{"compound": "InN2Sc", "space_group": "Pmc2_1", "system": "on the lattice of InGaN2", "method": "r²SCAN", "average nearest-neighbor distance [angstrom]": 2.038, "⟨d⟩ from the Sc site to its 4 NNs [angstrom]": 2.028}
{"compound": "ScBN2", "space_group": "C2/m", "system": "+2% uniaxial strain along [100], other dimensions held", "method": "r²SCAN", "average nearest-neighbor distance [angstrom]": 1.661, "shortest N–X distance (X in the first shell) [angstrom]": 1.423, "d_max from N to its first coordination shell [angstrom]": 1.567}
{"compound": "CoFeMnPd", "space_group": "I-4m2", "system": "on the lattice of FePtPdMn", "method": "PBEsol", "average nearest-neighbor distance [angstrom]": 2.651, "⟨d⟩ from the Co site to its 12 NNs [angstrom]": 2.679}
{"compound": "Ca2CrSbO6", "space_group": "C2/m", "system": "spins 120° spiral", "method": "PBEsol", "average nearest-neighbor distance [angstrom]": 2.042}
{"compound": "Al2As2GaP", "space_group": "Imm2", "system": "+4.5% shear strain between [100] and [001]", "method": "PBEsol", "average nearest-neighbor distance [angstrom]": 2.387, "shortest Al–X distance (X in the first shell) [angstrom]": 2.369, "d_max from Al to its first coordination shell [angstrom]": 2.468}
{"compound": "Al2TeS4", "space_group": "C2/m", "system": "+4.5% shear strain between [010] and [100]", "method": "HSE06+D3", "average nearest-neighbor distance [angstrom]": 2.294, "shortest Al–X distance (X in the first shell) [angstrom]": 2.194, "d_max from Al to its first coordination shell [angstrom]": 2.308}
{"compound": "C4Te6", "space_group": "P2_1/c", "system": "at 8 GPa", "method": "rVV10", "remark": "doubtful", "average nearest-neighbor distance [angstrom]": 1.919, "shortest Te–X distance (X in the first shell) [angstrom]": 2.051, "d_max from Te to its first coordination shell [angstrom]": 2.127}
{"compound": "CsRbLi2Br4", "space_group": "Imm2", "system": "+2.4% shear strain between [100] and [010]", "method": "r²SCAN", "average nearest-neighbor distance [angstrom]": 2.780, "shortest Li–X distance (X in the first shell) [angstrom]": 2.479, "d_max from Li to its first coordination shell [angstrom]": 2.611}